Simulation summary

formula; symmetry; theory; result
GeSb₂Se₄; R3̄m; r²SCAN+rVV10; splitting of the top two valence bands 1.06 eV
Ag₅Zn₄In; P4/mmm; r²SCAN; mean atomic volume 16.4 Å³/atom
Ba₂ScAlTe₅; Cmc2₁; r²SCAN+rVV10; m_e* 0.56 m_e
CrSnF₄; C2/c; r²SCAN+U; total magnetic moment per atom 0.00 μ_B/atom
Ba₂NbO₃N; Immm; r²SCAN; "C11 236 GPa; C12 70.6 GPa; C13 70.6 GPa; C22 265 GPa; C23 60.6 GPa; C33 185 GPa"
Tl₄AgNp₃O₁₂; Im3̄m; r²SCAN+U; "electric field gradient V_zz at Tl 3.92 ×10²¹ V/m²; η_Q(Tl) 0.00; electric field gradient V_zz at Ag 0.00 ×10²¹ V/m²"
NaAcSe₂; I4₁/amd; r²SCAN+rVV10 shifted to the HSE06 gap; "refractive index perpendicular to the c axis at 589 nm 2.42; RI at 589 nm (along c) 2.40"
C₂₄H₂₄N₁₀O₂Pd; P1̄; r²SCAN+rVV10; m_e* 1.60 m_e